{"formula": "Y2SiO5", "sg": "P21/c", "case": "absolute temperature 600 K", "xc": "r2SCAN meta-GGA", "frequency below which heat is carried (50%) [cm-1]": 74, "frequency below which heat is carried (90%) [cm-1]": 390}
{"formula": "HoB2C2", "sg": "P4/mbm", "case": "electron carriers", "xc": "HSE06 hybrid DFT", "Seebeck coefficient at 600 K (doping 1e+18 per cm³) [μV/K]": -9, "Seebeck coefficient at 600 K (doping 1e+19 per cm³) [μV/K]": -9, "Seebeck coefficient at 600 K (doping 1e+20 per cm³) [μV/K]": -9, "Seebeck coefficient at 600 K (doping 1e+21 per cm³) [μV/K]": -8}